Simulation summary

compound & space group & case & theory & remark & net magnetic moment [μB per atom] & experimental value \\
\hline
tetragonal Fe$_3$N$_2$ & I4/mmm & +1.5% uniaxial strain along [100] & r²SCAN & not the ground state & 0.0 & - \\
OsNO2F6 & Cmmm & at 6 GPa & MS1 & - & 0.3 & - \\
cubic HfNiRhIn & F-43m & on the lattice of HfRuRhIn & rSCAN & - & 0.0 & - \\
cubic YTiInGa & F-43m & - & PBEsol+SOC & not the ground state & 0.3 & - \\
Co4PtNi & P6/mmm & at 6 GPa & GGA-PBEsol & - & 1.3 & - \\
rhombohedral InCrO$_2$ & R-3m & - & LDA & - & 0.7 & - \\
TbSCl & P4/nmm & - & WC & - & 2.0 & - \\
trigonal Sr$_3$Fe$_2$PbO$_9$ & P-3m1 & - & GGA-PBEsol & doubtful: it relaxed to a cell whose proportions differ from the given one's by over 8% & 0.4 & - \\
hexagonal TaMoCo$_6$ & P-6m2 & on the lattice of TaMoRh6 & AM05 & doubtful & 0.4 & - \\
TbAgTe2 & P-421m & at 1 GPa & GGA-PBEsol & - & 0.0 & - \\
rhombohedral PtNi & R-3m & +1% biaxial strain in the (11-20) plane & GGA-PBEsol & - & 0.5 & unstrained PtNi (disordered, Fm-3m): saturation moment per atom = 0.25 μB (disordered, vibrating sample magnetometer) \\
hexagonal Ni$_3$N & P-6m2 & - & PBEsol+SOC & - & 0.1 & - \\
monoclinic NaNiO$_2$ & P2$_1$/c & - & GAM & - & 0.2 & - \\
full-Heusler Co$_2$FeAl & - & - & HISS & - & 1.5 & saturation moment per atom = 1.23 μB (L2_1) \\
MnCrB2 & Amm2 & - & HISS & - & 0.8 & - \\
Ni3In & P63/mmc & +3% biaxial strain in the (11-20) plane & AM05 & - & 0.1 & - \\
rhombohedral KErS$_2$ & R-3m & - & HSEsol & not the ground state & 0.8 & - \\
VPdPt2 & P4/mmm & - & WC & - & 0.3 & - \\
orthorhombic Mn$_5$As & Cmmm & on the lattice of Co5As & rev-vdW-DF2 & doubtful & 0.4 & - \\
trigonal SnV$_3$CGe$_3$ & P3m1 & on the lattice of SnSi3CGe3 & rMS-RPBEl & doubtful: the cell isn't fully relaxed & 0.4 & - \\
Cu2Sb-type MnAlGe & - & at 15 GPa & r²SCAN & - & 0.7 & MnAlGe (Cu2Sb type, P4/nmm) at ambient pressure: saturation moment per atom = 0.567 μB \\
PtNi2Ga & I-4m2 & - & PBEsol+SOC & - & 0.0 & - \\
orthorhombic SrCaMn$_4$P$_4$ & Cmmm & - & r²SCAN & doubtful: it relaxed to a cell whose proportions differ from the given one's by over 8% & 0.8 & - \\
monoclinic PbFe$_2$I$_6$ & C2/m & on the lattice of PbMn2I6 & r2SCAN+rVV10 & - & 0.9 & - \\